Calculated properties

β-Si3N4(0001) with 6.0 nm⁻² surface Si–H species and 6.0 nm⁻² NH, recoil ejection of SiH from the surface, kick along the outward normal to the group SiH as a whole, which has 3 Si-N bonds to the surface and whose Si lies 1.16 Å below the highest atom, 1.50 nm² cell at 0 K, one trajectory after a recoil of 19.9 eV, the departing fragment being the kicked atoms with any ligands that hung on them, less any that have broken away by r²SCAN molecular dynamics (remark: may be off, as the trajectory didn't conserve energy well) => kinetic energy of the departing fragment along the normal (at 4.74 fs) 17.46 eV, kinetic energy of the departing fragment along the normal (at 9.6 fs) 13.16 eV, kinetic energy of the departing fragment along the normal (at 15.49 fs) 8.66 eV, kinetic energy of the departing fragment along the normal (at 23.19 fs) 4.83 eV, kinetic energy of the departing fragment along the normal (at 34.41 fs) 1.48 eV, kinetic energy of the departing fragment along the normal (at 196.7 fs) 0.44 eV
Si0.5Ge0.5(100)-(2×1), with one H on each dimer atom, then modified (added O: 13.1 per nm²), recoil ejection of SiO2(OH)2 from the surface, kick along the outward normal to the group SiO2(OH)2 as a whole with ligands that it shared with its neighbours, which has 1 O-Ge and 1 O-Si bonds to the surface and whose Si lies 1.80 Å below the highest atom, 1.22 nm² cell at 0 K, one trajectory after a recoil of 12.43 eV, the departing fragment being the kicked atoms with any ligands that hung on them, less any that have broken away by r²SCAN molecular dynamics (remark: may be off, as the trajectory didn't conserve energy well) => kinetic energy of the departing fragment along the normal (at 184.32 fs) 0.28 eV
clean MgO(100) after replacing O with 2 F at 8.5 nm⁻², recoil ejection of MgF4 from the surface, kick along the outward normal to the group MgF4 as a whole with ligands that it shared with its neighbours, which has 1 Mg-O and 6 F-Mg bonds to the surface and whose Mg is outermost, 1.41 nm² cell at 0 K, one trajectory after a recoil of 11.25 eV, the departing fragment being the kicked atoms with any ligands that hung on them, less any that have broken away by r²SCAN molecular dynamics => kinetic energy of the departing fragment along the normal (at 12.87 fs) 8.60 eV, kinetic energy of the departing fragment along the normal (at 25.16 fs) 5.97 eV, kinetic energy of the departing fragment along the normal (at 42.96 fs) 3.36 eV, kinetic energy of the departing fragment along the normal (at 65.77 fs) 1.40 eV, kinetic energy of the departing fragment along the normal (at 95.77 fs) 1.30 eV, kinetic energy of the departing fragment along the normal (at 146.77 fs) 0.64 eV